## LiTcF6 (space group Fm-3m), neutral Li vacancy, 32-atom cell, from the pure elements
DFT (PBEsol) results
E_f: 4.20 eV

## ScPd5S (space group P4/mmm), neutral S interstitial, 28-atom cell, from the pure elements
DFT (PBEsol) results
E_f: 1.40 eV

## K₂YScTe₄ (space group P2/m, no. 10), v_Y[0], 32-atom cell, chemical potentials of the pure elements
TM results
remark: doubtful: it includes the strain energy of another functional's geometry
E_f: 6.62 eV

## RhCo₂Ni₉ (space group P4/mmm, no. 123), v_Ni[0] (site 2 of 4), 48-atom cell, chemical potentials of the pure elements
DFT (PBEsol) results
E_f: 1.83 eV

## Y3Au7Ga4 (space group P-1), neutral Au vacancy (next to 6 Au, 2 Ga and 4 Y), 28-atom cell, from the pure elements
HSE06 hybrid DFT results
remark: doubtful: it includes the strain energy of another functional's geometry
E_f: 0.83 eV

## CdHgC₄N₄S₄ (space group P1, no. 1), Cᵢ[0], 28-atom cell, chemical potentials of the pure elements
r2SCAN meta-GGA results
E_f: 2.48 eV

## Tl₂InBiBr₆ (space group R3, no. 146), Brᵢ[0], 30-atom cell, chemical potentials of the pure elements
DFT (PBEsol) results
E_f: -0.43 eV

## antiperovskite Ca₃TlN, v_Ca[0], 40-atom cell, chemical potentials of the pure elements
optB88-vdW results
remark: doubtful: it includes the strain energy of another functional's geometry
E_f: 2.81 eV

## RbHg2InTe4 (space group I222), neutral Rb vacancy, 32-atom cell, from the pure elements
MACE-MPA-0 (machine-learned potential) results
E_f: 2.58 eV

## MgCd₂Zn₂Se₅ (space group R3m, no. 160), v_Cd[0] (site 1 of 2), 40-atom cell, chemical potentials of the pure elements
HSE06 hybrid DFT results
remark: doubtful: it includes the strain energy of another functional's geometry
E_f: 4.28 eV

## TaNbCo4 (space group P-6m2), neutral Nb vacancy, 36-atom cell, from the pure elements
r2SCAN meta-GGA results
E_f: 2.25 eV

## YScSb₂ (space group P3̄m1, no. 164), Sbᵢ[0], 36-atom cell, chemical potentials of the pure elements
PET-MAD-S 1.6 (machine-learned potential) results
E_f: 2.29 eV

## Mn₂Pd₄InSn (space group R3̄m, no. 166), Sn_Pd[0] (next to 1 In, 4 Mn and 3 Sn), 32-atom cell, chemical potentials of the pure elements
r2SCAN meta-GGA results
remark: doubtful: it includes the strain energy of another functional's geometry
E_f: 2.79 eV

## Be₂Zn₃SSe₄ (space group I4̄m2, no. 119), Zn_S[0], 50-atom cell, chemical potentials of the pure elements
SevenNet-0 (machine-learned potential) results
E_f: 3.13 eV

## CuI₃ (space group P1̄, no. 2), v_I[0] (site 3 of 3), 32-atom simulation cell, Cu-rich chemical potentials
MACE-MPA-0 (machine-learned potential) results
remark: doubtful: it relaxed to a cell whose proportions differ from the given one's by over 8%
E_f: -0.06 eV

## ordered Ge₀.₂₅Si₀.₇₅ (space group Pmmn, no. 59), v_Si[0] (next to 2 Ge and 2 Si), 32-atom simulation cell, Si-rich chemical potentials
PET-MAD-S 1.6 (machine-learned potential) results
E_f: 3.58 eV

## CaZnSbH (space group P3m1, no. 156), v_Zn[0], 36-atom cell, chemical potentials of the pure elements
DFT-LDA results
E_f: 1.77 eV

## TlGeSbBr₆ (space group P312, no. 149), Brᵢ[0], 27-atom cell, chemical potentials of the pure elements
PET-OMat-S (machine-learned potential) results
E_f: 0.51 eV

## MnPt₇ (space group I4/mmm, no. 139), Oᵢ[0], 32-atom simulation cell, Mn-rich chemical potentials
DFT (PBEsol) results
E_f: 1.07 eV

## LaRh4Ge2 (space group P42/mnm), neutral Rh vacancy, 28-atom cell, from the pure elements
optB88-vdW results
remark: doubtful: it includes the strain energy of another functional's geometry
E_f: 1.44 eV

## HfZr₂Pd (space group P4/mmm, no. 123), v_Hf[0], 32-atom cell, chemical potentials of the pure elements
HSE06 hybrid DFT results
remark: doubtful: it includes the strain energy of another functional's geometry
E_f: 3.00 eV

## W₂SSeTe₂ (space group P3m1, no. 156), v_Se[0], 24-atom cell, chemical potentials of the pure elements
rev-vdW-DF2 results
E_f: 3.25 eV

## Ba₂SrZn (space group P4/mmm, no. 123), Sr_Ba[0], 32-atom cell, chemical potentials of the pure elements
DFT (PBEsol) results
E_f: 0.02 eV

## BePbZn₆S₈ (space group Cm, no. 8), Be_Zn[0] (site 3 of 6), 32-atom cell, chemical potentials of the pure elements
PET-MAD-S 1.6+D3(BJ) (machine-learned potential) results
E_f: -0.31 eV